gas-phase dissociative electron attachment e⁻ + SiMe2(OtBu) → SiMe(OtBu)⁻ + CH3 by B2GP-PLYP-D3(BJ)//ωB97X-D3(BJ) (remark: not checked against measurements) → thermochemical threshold energy at 0 K 2.17 eV
clean Ru(0001), reaction [C6H15O3Si]* + Ru(dmbd)(CO)3 → [C6H15O3Si]Ru(dmbd)(CO)2* + CO (Ru(dmbd)(CO)3 = tricarbonyl(2,3-dimethylbutadiene)ruthenium) at a full inhibitor layer of trimethoxy(propyl)silane (bound by Si(nPr)(OMe)3 → SiC6H15O3* + ½ H2; 1.9 per nm²), in-plane cell area 1.57 nm², pressure of the gas 10 Pa by transition-state theory on rev-vdW-DF2//r2SCAN+rVV10 (remark: not checked against measurements; with estimated vibrations) → log10 of the rate constant of the reaction from the adsorbed state in s⁻¹ (250 °C) -4.4
gas-phase dissociative ionization e⁻ + ZrCl(OMe) → ZrCl⁺ + OCH3 + 2 e⁻ by r2SCAN-D4//ωB97X-D3(BJ) (remark: not checked against measurements; a ground state's spin is unsure) → thermochemical threshold energy at 0 K 11.66 eV
gaseous MoH, name: molybdenum monohydride by PBE0-D3(BJ)//ωB97X-D3(BJ) (remark: not checked against measurements; a ground state's spin is unsure) → adiabatic electron affinity 0.35 eV, anion vertical detachment energy 0.36 eV